* As₄Se₅Te, 2D sheet: PBE+D3(BJ) (remark: doubtful: it includes the strain energy of another functional's geometry) alloy formation energy referenced to the corresponding As₂Se₃ and As₂Te₃ sheets 7.336 meV per atom